The band of the O-H stretch of weakly hydrogen-bonded OH bonded to Si (the lower in wavenumber of 2 such; 3 modes per cell) at the reacting site before the step O-H* + Hf(OiPr)4 → O-Hf(OiPr)3* + iPrOH on α-cristobalite SiO2(101) with 4.9 single silanols per nm² (1.6 nm² cell) was studied in rev-vdW-DF2 (remark: such values missed their lab check in r2SCAN+rVV10), where its harmonic vibrational frequency (intensity-weighted average) equals 3538 cm⁻¹.